Crystal; Space group; Case; Method; Remark; Net spin moment of the cell [μB]; Largest spin moment on one atom [μB]
α-P3N5; C2/c, no. 15; C_N (site 2 of 3), 1 in every 20 substituted; BLYP; -; 1; 0.355
wurtzite-kesterite Ag2ZnSiS4; -; Cu_Zn, 1 in every 4 substituted; PBEsol+D3(BJ); doubtful; 0.349; 0.079